DFT results

With harmonic transition-state theory on RPBE//rev-vdW-DF2, we obtain for the reaction Al(N(CH3)2)2(Me-amd)* → Al(N(CH3)2)2* + Me-amd* on Al-terminated NiAl(100) (Me-amd: N,N'-dimethylacetamidinate) (remark: the barrier may be far too high, as the path may not begin at the reactant's lowest pose) a log₁₀ of the forward rate constant kf (s⁻¹) at 200 °C of 8.3, a log₁₀ of the forward rate constant kf (s⁻¹) at 300 °C of 9.2, a log₁₀ of the forward rate constant kf (s⁻¹) at 400 °C of 9.8, a log10 of the backward rate constant in site⁻¹ s⁻¹ at 300 °C and unit coverages of 5.7 and a log10 of the reactive sticking probability at 300 °C of -0.9.
Calculations on SiCl2F2(ads) → SiCl2F(ads) + F(ads) on NiSi(010) (Ni/Si termination, b < a < c) with harmonic transition-state theory on RPBE//rev-vdW-DF2 (remark: the path may rise further; only an estimate, as no saddle converged; the reactant is unbound in this method, so this means little) yield a log₁₀ of the forward rate constant kf (s⁻¹) at 200 °C of 1.0, a log₁₀ of the forward rate constant kf (s⁻¹) at 300 °C of 3.0 and a log₁₀ of the forward rate constant kf (s⁻¹) at 400 °C of 4.3.
With harmonic transition-state theory on r²SCAN+rVV10//rev-vdW-DF2, we obtain for the reaction HF* + O* → OH* + F* on Al/Cu-terminated θ-CuAl2(101) (remark: the same calculation in rev-vdW-DF2 missed its lab check on barriers) a log10 of the forward rate constant in site⁻¹ s⁻¹ at 200 °C and unit coverages of 12.8, a log10 of the forward rate constant in site⁻¹ s⁻¹ at 300 °C and unit coverages of 12.5, a log10 of the forward rate constant in site⁻¹ s⁻¹ at 400 °C and unit coverages of 12.4 and a log10 of the backward rate constant in site⁻¹ s⁻¹ at 300 °C and unit coverages of 3.7.
With harmonic transition-state theory on rev-vdW-DF2, we obtain for the reaction Ru(cymene)(tmm)* + O* → Ru(tmm)* + cyclo[C(CH(CH3)2)CH(O)CHC(CH3)CHCH]* on Ru(0001) precovered with 7.5 O per nm² (1.59 nm² cell, cymene: p-cymene, tmm: trimethylenemethane) (remark: this method missed its lab check on clean surfaces' barriers; only an estimate, as no saddle converged; may be too fast, as any rise to the separated fragments isn't counted) a log10 of the forward rate constant in site⁻¹ s⁻¹ at 200 °C and unit coverages of -14.9, a log10 of the forward rate constant in site⁻¹ s⁻¹ at 300 °C and unit coverages of -10.0 and a log10 of the forward rate constant in site⁻¹ s⁻¹ at 400 °C and unit coverages of -6.6.
Calculations on MoOCl4* → MoCl4* + O* on Mo(110) precovered with 14.3 Al/nm² (1.12 nm² cell) with harmonic transition-state theory on r²SCAN+rVV10//rev-vdW-DF2 (remark: the same calculation in rev-vdW-DF2 missed its lab check on clean surfaces' barriers; it may split as it lands; the saddle has no imaginary mode on a rigid slab; may be too fast, as any rise to the separated fragments isn't counted) yield a log₁₀ of the forward rate constant kf (s⁻¹) at 200 °C of 6.3, a log₁₀ of the forward rate constant kf (s⁻¹) at 300 °C of 7.4 and a log₁₀ of the forward rate constant kf (s⁻¹) at 400 °C of 8.2.
Calculations on CH3OH* → CH3O* + H* on Ir(111) precovered with 7.8 Cl/nm² (1.03 nm² cell) with harmonic transition-state theory on RPBE//rev-vdW-DF2 (remark: the layer rearranges into a higher form than its reference, and a lower one may exist; the search may have missed a lower arrangement of the layer; the reactant is unbound in this method, so this means little) yield a log₁₀ of the forward rate constant kf (s⁻¹) at 200 °C of -1.6, a log₁₀ of the forward rate constant kf (s⁻¹) at 300 °C of 0.9 and a log₁₀ of the forward rate constant kf (s⁻¹) at 400 °C of 2.7.
With harmonic transition-state theory on RPBE//rev-vdW-DF2, we obtain for the reaction Rh(CH2CHCHCH2)(Cp)* → Rh(CH2CHCHCH)(Cp)* + H* on Rh(111) precovered with 7.6 CO per nm² (1.57 nm² cell) (remark: an adsorbate's ring lies on the surface, and has nearly left its metal; only an estimate, as no saddle converged; may be too fast, as any rise to the separated fragments isn't counted; the reactant is unbound in this method, so this means little) a log₁₀ of the forward rate constant kf (s⁻¹) at 200 °C of 4.6, a log₁₀ of the forward rate constant kf (s⁻¹) at 300 °C of 6.1 and a log₁₀ of the forward rate constant kf (s⁻¹) at 400 °C of 7.2.
With harmonic transition-state theory on rev-vdW-DF2, we obtain for the reaction Ti(CH3CH(CH3)O)* → Ti(CH3C(CH3)O)* + H* on Si/Ti-terminated Ti5Si3(0001) (remark: this method missed its lab check on barriers; the program warned about an electronic state) a log₁₀ of the forward rate constant kf (s⁻¹) at 200 °C of 10.6, a log₁₀ of the forward rate constant kf (s⁻¹) at 300 °C of 11.0, a log₁₀ of the forward rate constant kf (s⁻¹) at 400 °C of 11.3 and a log10 of the backward rate constant in site⁻¹ s⁻¹ at 300 °C and unit coverages of 1.2.